First-principles data

With r2SCAN, we obtain for AlCdCuS$_{3}$ [C222$_{1}$, no. 20] a G-modulus of 27 GPa and an elastic modulus (E) of 74 GPa.